Simulation summary

DFT-PBEsol predicts that asymmetric CSL boundary of fcc Cu with an H interstitial, Σ75, 52.2°, (3 -4 0)/(2 -11 10) (ML-potential energy ranking 137 of 151 (1 = lowest energy), solute loading 1.04 atoms per nm²) (remark: not checked against measurements) has a solute segregation energy with respect to the most stable solute site in bulk Cu (negative for attraction) of 0.24 eV.